Calculated properties

rev-vdW-DF2 predicts that the dissociation step *MoO(OH) → *MoO + *OH on the (110) facet of Mo (remark: this method puts whole depositions too far uphill) has a ΔE_r (each adsorbed species calculated separately) of 0.18 eV.
RPBE//rev-vdW-DF2 predicts that the reaction W((CH3)3CN)(N(CH3)2)2* → W(N(CH3)2)2* + (CH3)3CN* on Si-terminated tetragonal WSi2(112) (remark: this method puts whole depositions too far uphill) has a ΔE_r (each adsorbed species calculated separately) of -0.07 eV.
optB88-vdW//rev-vdW-DF2 gives the reaction CHCHO* → HCO* + CH* on Ru(0001) (remark: not checked against measurements) a ΔE_r (each adsorbed species calculated separately) of -0.13 eV.
r2SCAN+rVV10//rev-vdW-DF2 gives the reaction C2H6* → 2 CH3* on Al/Rh-terminated RhAl(110) (remark: not checked against measurements) a ΔE_r (each adsorbed species calculated separately) of 0.39 eV.
RPBE//rev-vdW-DF2 gives the dissociation step *CH2CHCH → *C2H2 + *CH2 on the (111) facet of Cu (remark: not checked against measurements) a ΔE_r (each adsorbed species calculated separately) of 1.06 eV.
rev-vdW-DF2//r2SCAN+rVV10 gives the reaction O-[C8H11O2Si]* + Ru(EtCp)2 → O-Ru(EtCp)* + [C8H11O2Si]EtCp (Ru(EtCp)2 = bis(ethylcyclopentadienyl)ruthenium) at a full inhibitor layer of trimethoxy(phenyl)silane (bound by SiPh(OMe)3 + H* → SiC8H11O2* + CH4O; 2.1 per nm²), less one molecule per cell, on amorphous SiO2 with 4.1 OH per nm² (1.45 nm² cell) (remark: not checked against measurements; one patch of a glass that a learned potential made; the reference layer relaxed to a lower form; the slab has a lower form) an energy change of reaction from isolated reactants to adsorbed products of 2.94 eV and an overall reaction energy, separated reactants to separated products of 3.55 eV.
HSE06-D3(BJ)//r2SCAN+rVV10 predicts that the etch step (*Si)2(*SiF)GeF + F2(g) → (*Si)2GeF2 + *SiF2 (F2 breaking the Ge-Si dimer bond) on Si0.5Ge0.5(100)-(2×1), with one F on each dimer atom (at a site where one Ge atom starts bonded to F at 1.74, Si at 2.40, Si at 2.41, Si at 2.46 Å, 1.22 nm² cell) (remark: not checked against measurements; one random arrangement of the alloy) has an energy of reaction, separated reactants to product of -7.41 eV.
r2SCAN+rVV10 predicts that the reaction O-H* + Hf(MeCp)2Me(OMe) → O-Hf(MeCp)2Me* + MeOH (Hf(MeCp)2Me(OMe) = methoxo(methyl)bis(methylcyclopentadienyl)hafnium) at a full inhibitor layer of butanethiol (bound by BuSH + OH* → C4H9S* + H2O; 3.3 per nm²) on non-crystalline HfO2 with 6.7 surface OH groups per square nanometer (1.19 nm² cell) (remark: not checked against measurements; a surface atom is drawn up, over an unknown barrier; one patch of a glass that a learned potential made; other bonds change too; the separated products may be too high) has an overall reaction energy, separated reactants to separated products of 0.62 eV.
r2SCAN+rVV10 gives the reaction CCTBA → CO* + C11H10Co2O5* (dissociative adsorption) on bare α-Al2O3 surface with (0001) orientation (1.37 nm² cell) (remark: not checked against measurements) a product energy referenced to the separated reactants of -0.22 eV and a product energy referenced to the separated reactants, at the energetically preferred site found of -0.76 eV.
rev-vdW-DF2//r2SCAN+rVV10 predicts that the etch step *AuF2 + *F → AuF3(g) (the Au is an adatom, and takes F from the terrace) on Au(111) with 3.4 F per nm² on its terrace (1.16 nm² cell) (remark: not checked against measurements) has a ΔE to the separated products of 2.90 eV, a ΔE_rxn before desorption of the products of 0.55 eV and an energy to desorb the gaseous product of 2.35 eV.
RPBE//rev-vdW-DF2 predicts that the reaction CH2C(CH)OH* → CH2C(CH)O* + H* on Rh(111) (remark: not checked against measurements) has a ΔE_r (each adsorbed species calculated separately) of 0.27 eV.
optB88-vdW//r2SCAN+rVV10 gives the reaction C4H12NSi* + H2 → C4H13NSi + H* at a full inhibitor layer of bis(dimethylamino)dimethylsilane (bound by SiMe2(NMe2)2 → SiC4H12N* + C2H6N*; 1.3 per nm²) on clean W(110) (1.48 nm² cell) (remark: r2SCAN+rVV10 missed its lab check on layers' densities and losses) an overall reaction energy, separated reactants to separated products of 1.45 eV.